Rb3GePSe7 (space group P-1, #2), Cl at the Se position, 2i site at (0.47, 0.48, 0.7) / r2SCAN+rVV10 with HSE06 band edges / number of unpaired electrons per defect of charge +1: 0.00 / number of unpaired electrons per defect of charge 0: 1 / number of unpaired electrons per defect of charge -1: 0.00
GeIrSe (space group P21, #4), Br at the Se position, Wyckoff 2a (0.34, 0.26, 0.94), at the chemical potential limit that most favors the defect / r2SCAN with HSE06 band edges / formation energy with the Fermi level at midgap: 1.53 eV
Cr4NiCuSe8 (space group F-43m, #216), (111)-oriented surface, Cr termination above Ni / r2SCAN / electron work function: 4.04 eV
ZrHfO4 (space group Pc, #7), defect pair of Y at the Zr position and Y at the Zr position, ordered alloy / PBE0 / pairing energy ((Y_Zr–Y_Zr)⁰ from Y_Zr⁰ + Y_Zr⁰, positive means attraction): 0.74 eV / pairing energy ((Y_Zr–Y_Zr)²⁻ from Y_Zr⁻ + Y_Zr⁻, positive means attraction): -0.17 eV
rhabdophane-type LaPO4, (21-30)-oriented surface, O (out of La2P2O2) termination above LaPO3 (out of LaPO6), O, LaPO2 (out of La2P2O2), O, LaPO5 (out of LaPO6) and O, from the bulk band edges / HSE06 / ionisation energy: 8.41 eV
Li8SiO6 (space group P63cm, #185), (10-10)-oriented surface, Li termination above LiO, from the bulk band edges / r2SCAN / electron affinity (EA): -0.49 eV
CrB-type ScSi (space group Cmcm), (001) surface, ending in ScSi over ScSi / r2SCAN / outward relaxation of surface Sc atoms relative to the slab center: -0.01 Å / outward relaxation of surface Si atoms relative to the slab center: 0.12 Å
PdBi2 (space group I4/mmm) / r2SCAN+rVV10 / layer exfoliation energy: 39.4 meV/Å² / per-atom exfoliation energy: 149 meV/atom / monolayer density of states at the Fermi level: 0.33 per eV per atom / work function of the layer: 3.65 eV / monolayer thickness between outermost atomic centers: 3.67 Å
Zn2GeSiP4 (space group I-4), interstitial H / HSE06 / transition level ε(-/+) measured from the VBM: 1.29 eV / transition level ε(-/+) measured down from the CBM: 0.60 eV
Rh5TaSc4 (space group P4/mmm, #123), neutral Rh vacancy, Wyckoff position 2h (0.5, 0.5, 0.09), in the Rh-rich limit / r2SCAN / formation energy E_f: 1.97 eV
InCdPS (space group R3m, #160), O at the P position / r2SCAN+rVV10 with HSE06 band edges / number of unpaired electrons per defect of charge +1: 0.00 / number of unpaired electrons per defect of charge 0: 1
A15 V3As (space group Pm-3n, #223), (110)-oriented surface, half a layer of As termination above V / r2SCAN / average surface energy: 2.36 J/m² / isotropic part of the mean tensile surface stress: 2.7 N/m
Mn2BaF6 (space group P-31m, #162), (10-10)-oriented surface, half a layer of BaF2 termination above Mn / r2SCAN+U / outward relaxation of surface F atoms relative to the slab center: -0.09 Å / outward relaxation of surface Ba atoms relative to the slab center: -0.73 Å
AlGdO3 (space group R-3c, #167), (11-20)-oriented surface, 2 O termination above O / r2SCAN / surface energy σ: 1.57 J/m²
NdB3O6 (space group C2/c), C on O's site, site 8f at 0.1 0.31 0.99 / r2SCAN with HSE06 band edges (remark: further charges may be stable; 4f levels left out) / transition level ε(2+/4+) measured from the VBM: 1.43 eV / transition level ε(2+/4+) measured down from the CBM: 5.96 eV / transition level ε(+/2+) measured from the VBM: 2.81 eV / transition level ε(+/2+) measured down from the CBM: 4.57 eV / transition level ε(0/+) measured from the VBM: 3.07 eV / transition level ε(0/+) measured down from the CBM: 4.31 eV
Mg0.625Cr0.375O (space group Fm-3m), random alloy / r2SCAN (remark: The cell didn't keep the structure that is given, since it was strained by 7%, so its values are those of a distorted form) / site-averaged size of the atomic-sphere spin moment on chromium: 3.02 Bohr magnetons
cristobalite-like GeSe2 (space group I-42d), V on Ge's site / r2SCAN+rVV10 with HSE06 band edges / number of unpaired electrons per defect of charge +1: 0.00 / number of unpaired electrons per defect of charge 0: 1 / number of unpaired electrons per defect of charge -1: 2 / number of unpaired electrons per defect of charge -2: 1
CaSrTeSe (space group R3m, #160), La at the Sr position, growth conditions most conducive to defect formation / r2SCAN+rVV10 with HSE06 band edges / formation energy with the Fermi level at midgap: -0.59 eV
Y2(SO4)3 (space group R-3c), (0001) surface, ending in Y over 3 O / r2SCAN / outward relaxation of surface Y atoms relative to the slab center: -0.69 Å
Ca5SeS4 (space group C2/m, #12), Ca vacancy, crystallographic site 2a located at 0, 0, 0 / r2SCAN with HSE06 band edges / emission linewidth at 300 K for electron capture by the -1 charge state: 0.37 eV
CuBaSeF (space group P4/nmm, #129), Pm at the Cu position, growth conditions most conducive to defect formation / r2SCAN with HSE06 band edges / formation energy with the Fermi level at midgap: 4.88 eV
yavapaiite-type BaGeP2O8 (space group C2/m, #12), Ge vacancy, growth conditions most conducive to defect formation / r2SCAN with HSE06 band edges / formation energy (charge +2, Fermi level at VBM): 6.21 eV / formation energy (charge 0, Fermi level at VBM): 8.62 eV / formation energy (charge -2, Fermi level at VBM): 12.87 eV / formation energy (charge -3, Fermi level at VBM): 14.98 eV / formation energy (charge -4, Fermi level at VBM): 19.28 eV
Chevrel-phase Mo3CuS4 (space group P-1, #2), (010)-oriented surface, Cu termination above S / r2SCAN / direction-averaged surface stress (tensile positive): -0.9 N/m
monoclinic AlNbO4 (space group C2/m), neutral Al vacancy, Al-rich / r2SCAN / formation energy E_f: 12.48 eV